Q: What does detailed balance with unit sticking on r2SCAN+rVV10//rev-vdW-DF2 give for SiBr2 adsorbed on Si-terminated ZrSi2(021) (axes c < a < b) (remark: the same calculation in rev-vdW-DF2 missed its lab check on binding energies; some starts fell apart, so it may be short-lived)?
A: The log₁₀ of the desorption rate coefficient in s⁻¹ at 200 °C is -11.6, the log₁₀ of the desorption rate coefficient in s⁻¹ at 300 °C is -6.6 and the log₁₀ of the desorption rate coefficient in s⁻¹ at 400 °C is -3.2.

Task: estimate the ωB97M-V with measured sublimation enthalpies result for the reaction Ru(CH2CHCHCH2)(PhEt)(g) + 2 N2H4(g) → Ru(s) + PhEt(g) + 4 HCN(g) + 5 H2(g) (PhEt: ethylbenzene) (remark: this method missed its lab check).
Answer: heat of reaction at 298 K (ΔH) 1.78 eV